{"compound": "WOCl4", "space_group": "I4", "system": "+0.5% (001) biaxial strain", "method": "rVV10", "energy relative to the unstrained cell [meV/atom]": 0.107, "mean in-plane stress, positive in tension [GPa]": 0.145}
{"compound": "Ca3S2Se", "space_group": "P-3m1", "system": "-2.4% (10-10) biaxial strain", "method": "r2SCAN meta-GGA", "energy relative to the unstrained cell [meV/atom]": 11.26, "mean in-plane stress, positive in tension [GPa]": -3.123}
{"compound": "ordered GaP0.2As0.8", "space_group": "I-4m2", "system": "+1.6% (001) biaxial strain", "method": "TM", "remark": "doubtful: the cell may not be fully relaxed", "energy relative to the unstrained cell [meV/atom]": 4.228, "mean in-plane stress, positive in tension [GPa]": 1.903}
{"compound": "SnGe4SSe4", "space_group": "R3m", "system": "-2% uniaxial strain along [0001]", "method": "SG4", "remark": "doubtful: it relaxed to a cell whose proportions differ from the given one's by over 8%", "energy relative to the unstrained cell [meV/atom]": 1.315, "uniaxial stress, positive in tension [GPa]": -0.961}
{"compound": "MgZnPb2Br8", "space_group": "C2/m", "system": "[010] axis strained uniaxially by -4.5%", "method": "rVV10", "energy relative to the unstrained cell [meV/atom]": 7.500, "uniaxial stress, positive in tension [GPa]": -1.802}
{"compound": "ordered Ga0.5Al0.5O", "space_group": "R-3m", "system": "[1-100] axis strained uniaxially by +1.2%", "method": "PET-MAD-S 1.6 (machine-learned potential)", "energy relative to the unstrained cell [meV/atom]": 1.582, "uniaxial stress, positive in tension [GPa]": 3.993}
{"compound": "CdHg2ZnTeS3", "space_group": "Amm2", "system": "under +6.75% shear between [010] and [001]", "method": "DFT-LDA", "energy relative to the unstrained cell [meV/atom]": 10.41, "shear stress [GPa]": 1.954}
{"compound": "CsRbMg3SiAs4", "space_group": "P2", "system": "under +1.5% shear between [010] and [100]", "method": "PET-OMAD-S (machine-learned potential)", "energy relative to the unstrained cell [meV/atom]": 0.497, "shear stress [GPa]": 0.378}
{"compound": "Ba2SrPbPt2O6", "space_group": "Cm", "system": "(010) biaxial strain, ε_∥ = +1.6%, ε_⊥ = 0", "method": "r2SCAN meta-GGA", "energy relative to the unstrained cell [meV/atom]": 5.376, "mean in-plane stress, positive in tension [GPa]": 3.064}
{"compound": "ZnTiO3", "space_group": "P-1", "system": "+1% biaxial strain in the (001) plane", "method": "SevenNet-0 (machine-learned potential)", "energy relative to the unstrained cell [meV/atom]": 1.006, "mean in-plane stress, positive in tension [GPa]": 1.095}
{"compound": "Ti3Cu4", "space_group": "I4/mmm", "system": "(001) biaxial strain, ε_∥ = +2%, ε_⊥ = 0", "method": "PET-OMat-S (machine-learned potential)", "energy relative to the unstrained cell [meV/atom]": 9.651, "mean in-plane stress, positive in tension [GPa]": 5.270}
{"compound": "Ga4B2As3Sb3", "space_group": "P3m1", "system": "+1.5% (0001) biaxial strain", "method": "DFT (PBEsol)", "energy relative to the unstrained cell [meV/atom]": 4.151, "mean in-plane stress, positive in tension [GPa]": 1.948}